DFT results

Within r²SCAN+rVV10, monoclinic TeSeI2 [Cm] is found to have a formation energy relative to the convex hull of 72 meV/atom, an energy of cohesion of 2.04 eV/atom, a density of 5.13 g cm⁻³ and a SOC-corrected formation energy of -0.009 eV/atom.
Within r²SCAN, orthorhombic RhPdGe [Pnma] is found to have a mean atomic volume of 14.6 Å³ per atom.
Within r²SCAN+rVV10, monoclinic K2Bi8Se13 [C2/m] is found to have a valence-band separation E_v1 − E_v2 of 0.01 eV.
orthorhombic Sc3GaN [Cmcm] was studied in r²SCAN, where its average partial charge on scandium by Bader partitioning equals 1.39 e, its average partial charge on gallium by Bader partitioning equals -2.12 e and its average partial charge on nitrogen by Bader partitioning equals -2.04 e.